Simulation summary

- orthorhombic B4 Cr2 Si1 Ti1 (#47), (001)-oriented surface: r2SCAN meta-GGA work function 5.04 eV
- orthorhombic Cs1 Cu1 Pr1 Te3 (#63), (010)-oriented surface: r2SCAN+rVV10 work function 2.87 eV
- trigonal Si2Te3 (silicon telluride) (#162), (0001)-oriented surface: r2SCAN+rVV10 work function 4.72 eV
- orthorhombic Ni1 Si2 Tb1 (#63), (110)-oriented surface, spin-restricted: r2SCAN meta-GGA work function 3.26 eV